First-principles data

DD-RSH-CAM run on orthorhombic SrSnO3 (Imma), Li replacing Sr (Li_{Sr}) (remark: The perfect crystal gains by a distortion that a defect or a carrier set off in another calculation, so it is probably unstable at 0 K, and these numbers are for the undistorted form) finished: acceptor level (0/-1) above Ev = 1.91 eV, acceptor level (0/-1) below Ec = 2.91 eV
r²SCAN with HSE06 band edges run on monoclinic Ga4SnS7 (Pc), S-on-Sn antisite (S_{Sn}) finished: double donor level (+2/+1) above Ev = 0.02 eV, double donor level (+2/+1) below Ec = 3.22 eV, donor level (+1/0) above Ev = 0.37 eV, donor level (+1/0) below Ec = 2.87 eV, transition level (0/-2) above Ev = 1.58 eV, transition level (0/-2) below Ec = 1.66 eV
r²SCAN+rVV10 with HSE06 band edges run on tetradymite-type Bi2Te2Se (R-3m), Mn on Bi's site finished: donor level (+1/0) above Ev = 0.05 eV, donor level (+1/0) below Ec = 0.66 eV, acceptor level (0/-1) above Ev = 0.11 eV, acceptor level (0/-1) below Ec = 0.59 eV
DD-RSH-CAM run on tetragonal BaTiO3, Na interstitial (Na_{i}) (remark: By its imaginary polar vibration the perfect crystal would distort at 0 K, and these numbers are for the undistorted form) finished: donor level (+1/0) above Ev = 4.34 eV, donor level (+1/0) below Ec = 0.00 eV
r²SCAN with HSE06 band edges run on BaSi2O2N2 (Pbcn), F on O's site (remark: further charges may be stable) finished: transition level (+1/-1) above Ev = 4.35 eV, transition level (+1/-1) below Ec = 0.09 eV
r²SCAN with HSE06 band edges run on double perovskite Cs2NaScF6, F self-interstitial (F_{i}) finished: donor level (+1/0) above Ev = 1.31 eV, donor level (+1/0) below Ec = 8.14 eV, acceptor level (0/-1) above Ev = 2.98 eV, acceptor level (0/-1) below Ec = 6.46 eV
HSE06 run on tetragonal HgBeSe2 (I-42d), Se self-interstitial (Se_{i}) finished: double donor level (+2/+1) above Ev = 0.51 eV, double donor level (+2/+1) below Ec = 1.35 eV, donor level (+1/0) above Ev = 0.63 eV, donor level (+1/0) below Ec = 1.23 eV
HSE06 run on trigonal SrAs2O6 (P-31m), O monovacancy (V_{O}) finished: double acceptor level (-1/-2) above Ev = 4.77 eV, double acceptor level (-1/-2) below Ec = 0.83 eV
HSE06 run on HfZrO4 (Pc), Sr on Hf's site next to Y on Zr's site, an ordered alloy finished: transition level (-1/-3) above Ev = 1.36 eV, transition level (-1/-3) below Ec = 4.22 eV
HSE06 run on orthorhombic ordered Cd0.5Zn0.5S (Pmc2_1), Li replacing Cd (Li_{Cd}) (remark: further charges may be stable) finished: transition level (+1/-1) above Ev = 0.29 eV, transition level (+1/-1) below Ec = 2.32 eV
r²SCAN with HSE06 band edges run on tetragonal ZnGa2GeN4 (I-42m), Li replacing Zn (Li_{Zn}) (remark: further charges may be stable) finished: acceptor level (0/-1) above Ev = 0.48 eV, acceptor level (0/-1) below Ec = 2.51 eV
r²SCAN+rVV10 with HSE06 band edges run on luzonite-type In3GaAs4 (P-43m), As vacancy finished: donor level (+1/0) above Ev = 0.58 eV, donor level (+1/0) below Ec = 0.00 eV